At the r²SCAN level, B at the C position (next to 1 Hf, 2 Nb and 3 Ta) in NbTa₂Hf₂C₅ (space group C2/m) (substituted fraction x = 1/15) shows a substitution energy of 0.23 eV.

At the WC level, Au₅W₃ (space group Im-3m) shows a density of states within about 0.4 eV of the Fermi level of 1.092 states/eV per atom.

When NbLiO3 (R3c) is measured, the electron affinity is 1.5 eV. At the HSE06@PBE level, the (11-20) surface plane of ferroelectric NbLiO₃ (space group R3c) (thickness t = 7.7 Å) shows an electron affinity of 3.58 eV.

At the BLYP level, a thin (001)-oriented layer of TiGeSi (~9 Å thick, indexed on the ordered crystal's axes, outermost Ge replaced by Pd) shows a work function of 3.92 eV.

At the GGA-PBEsol level, Zn at the Cu position in Cu₂Na (space group Fd-3m) (substituted fraction x = 1/16) shows a substitution energy of -0.37 eV.

At the GGA-PBE level, the (010) surface plane of ordered In₀.₆Ga₀.₄As (space group Cm) (thickness t = 8.5 Å) shows a surface energy of 0.45 J/m2.

According to MS2, In substituting for Si in β-Si3N4 (space group P63/m) (8.33% In) has a net spin moment of the cell of 0.960 μB and a largest spin moment on one atom of 0.227 μB.

According to r²SCAN+D3(BJ), a sheet of Sb2S3 (space group R-3m) (1 layer) has an electron affinity of 4.98 eV.

According to RPBE, the (100) surface plane of GaIn₂P₃ (space group Imm2) (thickness t = 8.1 Å) has an electron affinity of 3.81 eV.

When BNbO4 (I41/amd) is measured, a = 6.214, c = 5.476 Å (zircon type). According to LDA, BNbO₄ (space group I4₁/amd) has a lattice constant a of 6.178 Å and a lattice constant c of 5.444 Å.

According to PET-OMAD-S (machine-learned potential), ordered Sn₀.₇₅Si₀.₂₅ (space group I-42d) has a volume of 24.0 Å³/atom.

At the GGA-PBE level, MgAg (space group R-3m) shows a density of states within about 0.2 eV of the Fermi level of 0.314 states/eV per atom and a mean Fermi velocity of 11.27 10⁵ m/s.